DFT results

[SevenNet-l3i5 (machine-learned potential)] ZnO, uniaxial strain ε = +2% along [1-100]: E(ε) − E(0) = 1.717 meV atom⁻¹, uniaxial stress (+ tensile, − compressive) = 2.250 GPa
[GGA-PBE] Mg2ZnO3 (P-3m1, No. 164), uniaxial strain ε = -2.4% along [0001]: E(ε) − E(0) = 5.127 meV atom⁻¹, uniaxial stress (+ tensile, − compressive) = -6.761 GPa
[PET-OMat-S (machine-learned potential)] hcp Ag (P63/mmc), -1.2% biaxial strain in the (10-10) plane: E(ε) − E(0) = 1.811 meV atom⁻¹, ⟨σ_∥⟩ (tension positive) = -1.327 GPa
[PET-MAD-S 1.6 (machine-learned potential)] Si4Ge3C (P-43m), +3% biaxial strain in the (001) plane, other dimensions held: E(ε) − E(0) = 22.30 meV atom⁻¹, ⟨σ_∥⟩ (tension positive) = 6.209 GPa
[MACE-MPA-0 (machine-learned potential)] Cu2CoMnO4 (I-4m2, No. 119), biaxially strained by -0.5% in the (001) plane (remark: doubtful: it relaxed to a cell whose proportions differ from the given one's by over 8%): E(ε) − E(0) = 0.416 meV atom⁻¹, ⟨σ_∥⟩ (tension positive) = -1.282 GPa
[SevenNet-0 (machine-learned potential)] In4O4SeS (P-6m2, No. 187), biaxially strained by +1% in the (0001) plane: E(ε) − E(0) = 1.595 meV atom⁻¹, ⟨σ_∥⟩ (tension positive) = 1.595 GPa
[r²SCAN] HfTiO4 (Pmmm), -2% biaxial strain in the (001) plane (remark: doubtful): E(ε) − E(0) = 19.11 meV atom⁻¹
[GGA-PBE] HfZrNbN3 (P3m1, No. 156), uniaxial strain ε = +4.5% along [0001] (remark: doubtful): E(ε) − E(0) = 21.62 meV atom⁻¹